Simulation summary

Compound	System	Method	Remark	Result
outward diffusion of N at the Rh(111) surface	1.8 N atoms/nm², from its most stable site up to 2.15 Å deep to that on the surface	rev-vdW-DF2	-	overall barrier (without zero-point energy) 0.10 eV; zero-point correction to the barrier -0.02 eV; rate prefactor (300 °C) 8.1e+12 s⁻¹
Ti(0001) with 0.8×10¹⁴ cm⁻² Br adsorbed on the terrace	etch step *TiBr2 + *Br → TiBr3(g) (the Ti is an adatom, and takes Br from the terrace), 1.19 nm² surface cell	rev-vdW-DF2//r²SCAN+rVV10	not checked against measurements; its electronic state is in doubt; other bonds change too; r2SCAN+rVV10's magnetism here may be an artefact; the open-shell product is less sure	overall barrier (largest rise from any state to a later one, desorption included) 5.42 eV
low-cristobalite SiO2(101) carrying 4.9 single (Q³) SiOH groups per 100 Å²	reaction O-SiH2(NEt2)* + OH → O-SiH(NEt2)* + H2O (hydrogen abstraction by a radical; following O-H* + SiH2(NEt2)2 → O-SiH2(NEt2)* + HNEt2; the grafted Si is bonded to one O of the surface), 1.63 nm² supercell	RPBE//r²SCAN+rVV10	not checked against measurements; no saddle was found	overall barrier (largest rise from any state to a later one, desorption included) 0.18 eV
clean AlN(10-10)	etch step *NH2 + *NH → *N + NH3(g) (NH3 forming from NH2 and a neighbouring NH; once the site has reacted with 3 HCl), 0.93 nm² surface cell	RPBE//r²SCAN+rVV10	not checked against measurements; a better way to the gas may need less; the initial surface may have a lower form	overall barrier (largest rise from any state to a later one, desorption included) 3.34 eV
H-terminated Si(111) with one H per top-layer Si atom	reaction Si-H* + Hf(NEtMe)4 → Si-Hf(NEtMe)3* + HNEtMe (ligand exchange on a hydrogen-ended surface), 1.15 nm² surface cell	RPBE//r²SCAN+rVV10	not checked against measurements	overall barrier (largest rise from any state to a later one, desorption included) 1.71 eV
surface-fluorinated wurtzite ZnO(10-10), θ(F) = 11.9 nm⁻²	ligand transfer F* + Sn(acac)2 → acac* + SnF(acac), which hands acac to a top Zn atom (originally bonded to 4 F and 1 O), 1.34 nm² surface cell	HSE06-D3(BJ)//r²SCAN+rVV10	r2SCAN+rVV10 missed its lab check on barriers; a higher saddle may lie on the way; a lower path may exist; the barrier may be largely the molecule's release from another site; the product has a lower form; the saddle may be that of another motion; the surface is metastable, as it has a lower form	overall barrier (largest rise from any state to a later one, desorption included) 1.78 eV
inward diffusion of O at the Cu(110) surface	1.8 O atoms/nm², from its most stable site on the surface to that up to 2.15 Å deep	r²SCAN+rVV10 on rescaled rev-vdW-DF2 geometries	-	overall barrier (without zero-point energy) 2.07 eV
near-surface N out-diffusion in tetragonal MoSi2(112) (Si-terminated)	1.2 N atoms/nm², from the most stable subsurface site within 2.15 Å of the surface to the most stable surface site	r²SCAN+rVV10 on rescaled rev-vdW-DF2 geometries	not checked against measurements	overall barrier (without zero-point energy) 0.41 eV
clean amorphous HfO2 surface	etch step *OH + *OH → *O + H2O(g) (H2O forming from OH and a neighbouring OH; once the site has reacted with 2 HCl), 1.19 nm² surface cell	r²SCAN+rVV10	not checked against measurements; a better way to the gas may need less; one patch of a glass that a learned potential made; the initial surface may have a lower form	overall barrier (largest rise from any state to a later one, desorption included) 2.15 eV
Ru(0001), with a quarter layer of O in hcp hollows (2×2)	etch step *Ru + *OH + HF(g) → *Ru-F + H2O(g) (HF turning OH into H2O; once the site has reacted with 1 HF), 1.01 nm² surface cell	r²SCAN+rVV10	not checked against measurements; a better way to the gas may need less; no saddle was found; the barrier from the intact adsorbed state is unknown	overall barrier (largest rise from any state to a later one, desorption included) 1.55 eV
W(110) with 5.3 Cl per nm² on its terrace	etch step *WCl3 + *Cl → WCl4(g) (the W is an adatom, and takes Cl from the terrace), 1.13 nm² cell	RPBE//r²SCAN+rVV10	not checked against measurements; the open-shell product is less sure	overall barrier (largest rise from any state to a later one, desorption included) 2.90 eV
O out-diffusion at the Ni/Si-terminated NiSi(111) surface	axes b < a < c, 1.3 O atoms/nm², from its most stable site 2.15 to 4.3 Å deep to that up to 2.15 Å deep	r²SCAN+rVV10 on rescaled rev-vdW-DF2 geometries	not checked against measurements; a lower minimum on the inner side makes the barrier from there higher; the saddle leads to a state with a displaced host atom	overall barrier (without zero-point energy) 0.72 eV